aqueous conversion of [Ba(C2H4NO2)(H2O)8]⁺ (distorted tricapped trigonal prismatic, singlet, ligand bound by 1 carboxyl O) to [Ba(C2H4NO2)(H2O)6]⁺ (dodecahedral, singlet, ligand bound by 2 carboxyl O), balanced by liquid water; ligand, in any protonation state: glycinate by r²SCAN-D4/SMD//B3LYP-D4 with no outer waters (remark: not checked against measurements) → standard free energy change ΔG° at 25 °C 7.1 kJ mol⁻¹
bare Ir(111), reaction MoOCl4 → MoOCl3* + Cl*, 1.02 nm² cell by optB88-vdW//r²SCAN+rVV10 (remark: r2SCAN+rVV10 missed its lab check on barriers; other bonds change too) → transition-state energy referenced to the reactants at infinite separation -2.56 eV
gaseous RhBr2, name: rhodium dibromide by r²SCAN-D4//ωB97X-D3(BJ) (remark: not checked against measurements; a ground state's spin is unsure) → IP_ad 9.36 eV
interstitial F in amorphous In-Zn oxide (In:Zn = 1:2), at a site where it rests at charge -1 as a fluoride ion, with F bonded to In at 2.23 Å, Zn at 2.32 Å, In at 2.53 Å, In at 2.56 Å, Fermi level at the conduction band minimum, against ½F2 by HSE06 (relaxed in HSE06) (remark: a learned potential made the glass; not checked against measurements; one site in one model) → defect formation energy E^f[X^q] for q = -1 -2.94 eV
freestanding (010)-oriented Hf0.5Zr0.5O2 thin film 6 cation layers thick, cut from the ferroelectric orthorhombic Pca2_1 phase, polar axis along c, alternating Hf and Zr planes, 1 NH3 adsorbed per 27 Å² surface cell on each side by HSE06 on r²SCAN+rVV10 geometries (remark: this method missed its lab check; sensitive to the arrangement of H; the k-mesh can miss a band edge) → ionization energy from the bulk VBM averaged over both surfaces 6.38 eV
Mo3Si [Pm-3n], interstitial B by LAK + defect scattering theory (remark: not checked against measurements) → dilute-limit defect resistivity per at.% 14.6 μΩ cm per at.%
Σ11 (113)[1-10] symmetric tilt grain boundary in fluorite CoSi2 by LAK + Landauer transport (remark: the same calculation in r2SCAN missed its lab check on pure metals' clean boundaries) → specific resistance (resistance × area) 2.05 fΩ m², average reflection probability R 62.0 %, area-normalised Landauer conductance, G/A 0.3027 ×10¹⁵ S/m²
the second intermediate in the aqueous cleavage of the V-O bond of VO(OH)2-OVO(OH)2 (a cluster model of V2O5) by HF with H3O⁺, 3 further explicit waters, etchant at 1 mol/L, its parts already together, a path on which the metal first binds the new group; at this point: with the bond whole and a new group other than water on the metal by B3LYP-D4/C-PCM → V–O distance to the leaving group 2.069 Å, new-bond length d(V–F) 1.819 Å, angle between the newly formed bond and the leaving-group bond 156 °